First-principles data

When anatase-type ZrO$_{2}$ is calculated with rigid-ion Morse (force field), the lowest zone-center optical phonon frequency (negative if imaginary) is 193.9 1/cm.
When L12 TiPt3 (Pm-3m) (-1.2% biaxial strain in the (001) plane) is calculated with MACE-MPA-0 (machine-learned potential), the lowest zone-center optical phonon frequency (negative if imaginary) is 115.3 1/cm.
We ran PET-MAD-S 1.6+D3(BJ) (machine-learned potential) on In$_{2}$SeS (P-3m1, trigonal) and found that its lowest zone-center optical phonon frequency (negative if imaginary) is 20.44 1/cm.
We ran PBEsol on a sheet of InGaSSe (+1.5% biaxial strain in its plane) and found that its lowest zone-center optical phonon frequency (negative if imaginary) is 50.10 1/cm.
When Sr$_{3}$HfTi$_{2}$O$_{9}$ (P4/mmm, tetragonal) is calculated with SevenNet-0 (machine-learned potential), the lowest zone-center optical phonon frequency (negative if imaginary) is -195.6 1/cm.
When cubic Na$_{3}$SbSe$_{4}$ (I-43m, cubic) (under biaxial strain of -2.4% in the (001) plane) is calculated with PBE, the lowest zone-center optical phonon frequency (negative if imaginary) is 55.43 1/cm.
When NiSi2 (Fm-3m) is calculated with PBEsol, the lowest zone-center optical phonon frequency (negative if imaginary) is 313.2 1/cm.
We ran PET-OMat-S (machine-learned potential) on In$_{4}$Ga$_{4}$As$_{7}$Sb (Amm2, orthorhombic) and found that its lowest zone-center optical phonon frequency (negative if imaginary) is 43.48 1/cm.
We ran PET-MAD-S 1.6 (machine-learned potential) on 4H-Ge (P6$_{3}$/mmc, hexagonal) (under biaxial strain of +1.5% in the (10-10) plane) and found that its lowest zone-center optical phonon frequency (negative if imaginary) is 48.19 1/cm.
We ran MACE-MPA-0 (machine-learned potential) on Ga2Al2SnO8 (C2/m) and found that its lowest zone-center optical phonon frequency (negative if imaginary) is 122.1 1/cm.
When a sheet of NbWTe4 (+3% biaxial strain in its plane) is calculated with PET-OMat-S (machine-learned potential), the lowest zone-center optical phonon frequency (negative if imaginary) is 64.23 1/cm.
When a two-dimensional crystal of PtSSe (+1.6% in-plane biaxial strain) is calculated with rev-vdW-DF2, the lowest zone-center optical phonon frequency (negative if imaginary) is 200.3 1/cm.
We ran PBEsol on AlInNSb (Pmm2) and found that its lowest zone-center optical phonon frequency (negative if imaginary) is 79.14 1/cm.
We ran MACE-MPA-0 (machine-learned potential) on Ti$_{2}$CSi (Pmm2, orthorhombic) and found that its lowest zone-center optical phonon frequency (negative if imaginary) is 87.70 1/cm.
We ran PBE on orthorhombic tridymite (SiO$_{2}$) (C222$_{1}$, orthorhombic) and found that its lowest zone-center optical phonon frequency (negative if imaginary) is 46.97 1/cm and its average electronic part of the relative permittivity is 2.191. When SiO2 (α-quartz, P3121) is measured, the electronic permittivity is 2.4.
When ZrTaC$_{2}$ (P4/mmm, tetragonal) is calculated with PBEsol, the lowest zone-center optical phonon frequency (negative if imaginary) is 195.2 1/cm.
When MgYGaO4 (I4mm) is calculated with MACE-MPA-0+D3(BJ) (machine-learned potential), the lowest zone-center optical phonon frequency (negative if imaginary) is -193.7 1/cm.
When RuCoNi$_{2}$Si$_{8}$ (P2/m, monoclinic) is calculated with LDA, the lowest zone-center optical phonon frequency (negative if imaginary) is 81.44 1/cm.
We ran MACE-MPA-0+D3(BJ) (machine-learned potential) on MgCdZn3S5 (R3m) and found that its lowest zone-center optical phonon frequency (negative if imaginary) is 33.52 1/cm.
We ran PET-OMAD-S (machine-learned potential) on orthorhombic BaPbO$_{3}$ (-0.5% uniaxial strain parallel to [100]) and found that its lowest zone-center optical phonon frequency (negative if imaginary) is 62.12 1/cm.
When MnNi (P-6m2, hexagonal) is calculated with LDA (remark: not the ground state; doubtful), the lowest zone-center optical phonon frequency (negative if imaginary) is 192.9 1/cm.
When Nb$_{2}$N$_{3}$ (P-3m1, trigonal) is calculated with PET-OMat-S (machine-learned potential), the lowest zone-center optical phonon frequency (negative if imaginary) is 157.7 1/cm.
We ran PBE on R8 Si (under biaxial strain of -2% in the (0001) plane) and found that its lowest zone-center optical phonon frequency (negative if imaginary) is 118.7 1/cm.
When CuAu-I ordered InGaAs2 (P-4m2) is calculated with r2SCAN, the lowest zone-center optical phonon frequency (negative if imaginary) is 70.80 1/cm.